Formula & System & Theory & Remark & ¹⁷O quadrupole coupling constant (C_Q) [MHz] \\
\hline
amorphous InGaZnO₄ (a-InGaZnO₄) & O atom (bonded to 2 In and 2 Zn at 2.01 to 2.14 Å), quenched structure 5, no defects & r2SCAN with semicore states & such values missed their lab check; a learned potential made the glass & -3.26 \\